silicon carbodiimide nitride in Aea2, point defect Sn_Si by HSE06 -> nearest-neighbour distance dNN of Sn (neighbour: N), charge 0 1.97 Å, off-center distance of the Sn dopant, charge state 0 0.24 Å, nearest-neighbour distance dNN of Sn (neighbour: N), charge -2 2.17 Å, off-center distance of the Sn dopant, charge state -2 0.79 Å